Simulation summary

Task: estimate the HSE06+D3(BJ) result for sulfur on the oxygen site near the a-HfO2/1L-MoS2 interface (0.9 Å into the amorphous HfO2 from interface 2, at a site bonded to 3 Hf) (remark: one site in one model; a metastable level; includes a wider rearrangement of the stack; not converged with the cell's size; this method missed its lab check).
Answer: (+4/+3) charge transition level above the VBM of monolayer MoS2 1.48 eV, (+4/+3) transition level below the conduction band minimum of monolayer MoS2 0.64 eV, thermodynamic charge-state transition energy (+4/+3) measured from the valence band top of amorphous HfO2 2.39 eV and conduction band minimum of amorphous HfO2 minus the (+4/+3) charge transition level 3.17 eV

Q: What does r²SCAN ΔSCF on r²SCAN+rVV10 geometries give for a C atom (in C2H5Zn; bonded to 2 H, C and Zn) of the adsorbed product of the step O-H* + ZnEt2 → O-ZnEt* + C2H6 on hydroxylated monoclinic ZrO2(-111) slab carrying 2.3 terminal OH groups, 2.3 bridging OH groups and 2.3 H2O molecules per square nanometer of surface (coverage 0.75 per nm²) (remark: not checked against measurements; the product may have lower forms)?
A: The C 1s BE shift from C bonded to 2 H, C and Zn in gaseous ZnEt2 is -0.98 eV, the C 1s core-level binding energy shift, initial-state term, relative to C bonded to 2 H, C and Zn in diethylzinc vapor is 0.14 eV and the final-state (screening) part of the C 1s shift (relative to C bonded to 2 H, C and Zn in gaseous ZnEt2) is -1.12 eV.

Task: estimate the TASK on r²SCAN geometries result for GaAlAs2:O (P-4m2, [O] = 3.4×10²⁰ cm⁻³, 1.56% of As sites) (ordered alloy, periodic array of neutral dopants, at the undoped r2SCAN lattice, site symmetry mm2, no spin-orbit coupling) (remark: not checked against measurements; another form is close in energy, and other methods may prefer it).
Answer: VBM energy of the doped crystal relative to the pristine VBM, after alignment at the host cores -0.027 eV, unfolded weight at the valence band edge Ev 94 %, O-projected weight of the valence-band edge 0.3 %, VBM exchange splitting ΔEex (minority − majority) 0.007 eV, change in CBM energy due to doping, with the host atom cores as reference 0.038 eV and conduction-band-edge spectral weight after doping 82 %

Task: estimate the r²SCAN+rVV10//rev-vdW-DF2 result for the reaction Al(N(CH3)2)I2* → Al(N(CH3)2)I* + I* on Al/Cu-terminated θ-CuAl2(101) (remark: this method puts whole depositions too far uphill).
Answer: surface reaction energy ΔE, each adsorbate in its own cell -0.09 eV